Calculated properties

r²SCAN+rVV10 gives Mo2SnSe5 (P1, triclinic) a net magnetic moment of 0.00 μB/atom.

r²SCAN+U gives Co2LiO4 (C2/c, monoclinic) a net magnetic moment of 0.00 μB/atom.

r²SCAN+U predicts that Ti3SiO8 (P21/m, monoclinic) has a net magnetic moment of 0.00 μB/atom.

r2SCAN meta-GGA predicts that Mo4C (P-3m1, trigonal) has a net magnetic moment of 0.00 μB/atom.

r2SCAN meta-GGA gives Zn3P2O8 (P-1, triclinic) a net magnetic moment of 0.00 μB/atom.

r2SCAN meta-GGA gives AlGdO2 (R-3m, rhombohedral) (remark: the magnetic order is undecided) a net magnetic moment of 0.00 μB/atom.

r2SCAN meta-GGA gives TcTe2O6 (P-421m) a net magnetic moment of 0.00 μB/atom.

r²SCAN+rVV10 predicts that OsCr3O6F2 (P21212, orthorhombic) has a net magnetic moment of 0.50 μB/atom.

r2SCAN meta-GGA predicts that zircon-type ZrSiO4 has a net magnetic moment of 0.00 μB/atom.

r²SCAN+rVV10 predicts that chalcopyrite AlLiTe2 has a net magnetic moment of 0.00 μB/atom.

r2SCAN meta-GGA gives IrCo2B (Cmcm, orthorhombic) a net magnetic moment of 0.86 μB/atom.

r2SCAN meta-GGA predicts that AlGe (P-1, triclinic) has a net magnetic moment of 0.00 μB/atom.

r2SCAN meta-GGA gives SrLaCuN2 (P-3m1) a net magnetic moment of 0.00 μB/atom.

r²SCAN+rVV10 predicts that WIr2O7 (Pc, monoclinic) (remark: the magnetic order is undecided) has a net magnetic moment of 0.02 μB/atom.

r2SCAN meta-GGA gives MoSr2BaSe6 (P2, monoclinic) a net magnetic moment of 0.00 μB/atom.

r2SCAN meta-GGA predicts that Al6B (R-3m, rhombohedral) has a net magnetic moment of 0.00 μB/atom.

r2SCAN meta-GGA predicts that BeAg2SiO4 (I-4, tetragonal) has a net magnetic moment of 0.00 μB/atom.

r2SCAN meta-GGA predicts that Zr7B3 (R-3m, rhombohedral) has a net magnetic moment of 0.02 μB/atom.

r2SCAN meta-GGA gives Fe17ZnMg6O31N (P1, triclinic) a net magnetic moment of 0.27 μB/atom.

r²SCAN+rVV10 predicts that ordered NiSb0.5P0.5 (P212121, orthorhombic) has a net magnetic moment of 0.00 μB/atom.

r²SCAN+rVV10 gives Co2MnAs2 (P4mm, tetragonal) a net magnetic moment of 0.72 μB/atom.

r2SCAN meta-GGA predicts that Al3MgO (P3m1, trigonal) has a net magnetic moment of 0.00 μB/atom.

r2SCAN meta-GGA predicts that V6Ti5Sc3NaN15 (C2, monoclinic) has a net magnetic moment of 0.00 μB/atom.

r2SCAN meta-GGA predicts that ThBC (P4122, tetragonal) has a net magnetic moment of 0.00 μB/atom.

r2SCAN meta-GGA gives Fe2Lu3Si2As (Cmcm, orthorhombic) a net magnetic moment of 0.00 μB/atom.

r2SCAN meta-GGA gives GeIr2O6 (Pbcn, orthorhombic) a net magnetic moment of 0.00 μB/atom.

r2SCAN meta-GGA predicts that andalusite (Al2SiO5) has a net magnetic moment of 0.00 μB/atom.

r2SCAN meta-GGA gives MoMnRuIr5 (Amm2) a net magnetic moment of 0.00 μB/atom.

r²SCAN+D4 gives HfAsSe (Immm, orthorhombic) a net magnetic moment of 0.00 μB/atom.

r2SCAN meta-GGA gives Mn3Ir (I4/mmm) a net magnetic moment of 0.00 μB/atom.

r²SCAN+U gives OsCrCa2O6 (P21/c, monoclinic) a net magnetic moment of 0.00 μB/atom.

r2SCAN meta-GGA predicts that HfGaAuO3 (R-3m, rhombohedral) has a net magnetic moment of 0.00 μB/atom.